First-principles data

monoclinic RuCo2NiSi8 in Cm ([010], [001] shear strain component = +0.75%) was studied in DFT-PBE, where its average nearest-neighbor distance ⟨dNN⟩ equals 2.328 Å, its minimum distance from Ni to its nearest neighbors equals 2.346 Å and its longest Ni–neighbour distance in the first coordination sphere equals 2.394 Å.

Within DFT-r2SCAN, rutile-type iron(II) fluoride (remark: doubtful) is found to have an average nearest-neighbor distance ⟨dNN⟩ of 1.976 Å.

tetragonal Ba2HgFeS4 in P4/mmm ((110) plane strained biaxially by +1%, remaining dimensions unchanged) was studied in DFT-PBEsol, where its average nearest-neighbor distance ⟨dNN⟩ equals 2.522 Å, its minimum distance from S to its nearest neighbors equals 2.282 Å and its longest S–neighbour distance in the first coordination sphere equals 2.365 Å.

orthorhombic InGaP2 in Pmn2_1 ([100] axis strained by +2%, remaining dimensions unchanged) was studied in DFT-PBEsol, where its average nearest-neighbor distance ⟨dNN⟩ equals 2.407 Å, its minimum distance from In to its nearest neighbors equals 2.534 Å and its longest In–neighbour distance in the first coordination sphere equals 2.555 Å.